When electrons in RbCa2Ta3O10 (P4/mmm) is calculated with HSE06 + SOC, the Seebeck coefficient at 600 K (doping 1e+18 per cm³) is -491 μV/K, the Seebeck coefficient at 600 K (doping 1e+19 per cm³) is -293 μV/K and the Seebeck coefficient at 600 K (doping 1e+20 per cm³) is -104 μV/K.
When BiSe2 (C2/m) (at 300 K) is calculated with r2SCAN+rVV10, the median speed (heat carriers along the best direction) is 1.2 km/s and the median lifetime (heat carriers along the best direction) is 10 ps.